DFT results

[r2SCAN+rVV10] amorphous 84.4SiO2-15.6B2O3 (mol%) (remark: a learned potential made the glass; the cells have voids): electronic dielectric constant = 2.10, static dielectric constant = 3.55